r2SCAN+rVV10 predicts that a freestanding (100)-oriented Hf0.5Zr0.5O2 thin film 6 cation layers thick, cut from the ferroelectric orthorhombic Pca2_1 phase (polar axis c, Hf and Zr in alternate planes, 1×2 cell, bare, doped with 1 Ge for Hf per 51 Å² cell, dopants in the second cation layer at the face with the lower vacuum level before doping) (remark: not checked against measurements) has a solution energy E_sol of Ge from rutile-type GeO2, with release of monoclinic HfO2 of -0.067 eV per Ge and a doping-induced change in the vacuum-level step (face with the higher undoped vacuum level minus face with the lower) of -0.06 eV.
r2SCAN on r2SCAN+rVV10 geometries predicts that a freestanding (100)-oriented ZrO2 thin film 6 cation layers thick, cut from the ferroelectric orthorhombic Pca2_1 phase (polar axis c, 1×2 cell, bare, doped with 1 Ge for Zr per 51 Å² cell, dopants in the outermost cation layer) (remark: not checked against measurements) has a solution energy E_sol of Ge from rutile-type GeO2, with release of monoclinic ZrO2 of -0.445 eV per Ge and a doping-induced change in the vacuum level difference (dopant-side surface minus opposite surface) of -0.03 eV.